First-principles data

Formula & Space group & System & Theory & Result \\
\hline
Ti2CN & I41/amd & interstitial Cr, an ordered alloy & r2SCAN & Bader charge of Cr 0.82 e; magnetic moment of Cr 0 μB; relaxation volume 17.5 Å³; shortest Cr-N distance 1.82 Å; shortest Cr-C distance 1.83 Å; shortest Cr-Ti distance 1.90 Å \\
titanium monosilicide (TiSi) & Pnma, No. 62 & Cr diffusion via vacancies, substituting for Ti, with an Ti vacancy partner, cell setting b < c < a & r2SCAN & Bader charge of Cr (in the lowest state) 0.66 e; magnetic moment of Cr (in the lowest state) 2.51 μB; relaxation volume (in the lowest state) -4.8 Å³; shortest Cr-Si distance (in the lowest state) 2.52 Å; shortest Cr-Ti distance (in the lowest state) 3.21 Å \\
single Cr atom on suspended pristine graphene, 2% biaxial tension applied & - & at its final position after adsorption & r²SCAN+rVV10 & Bader charge of Cr 0.33 e; shortest Cr-C distance 2.39 Å \\
ruthenium monoaluminide (RuAl) & Pm-3m, No. 221 & Cr diffusion via vacancies, replacing ruthenium, with a ruthenium-site vacancy as its partner & r2SCAN & Bader charge of Cr (at the transition state) 0.26 e; magnetic moment of Cr (at the transition state) 3.22 μB; relaxation volume (at the transition state) 4.6 Å³; shortest Cr-Al distance (at the transition state) 2.64 Å; shortest Cr-Ru distance (at the transition state) 2.85 Å \\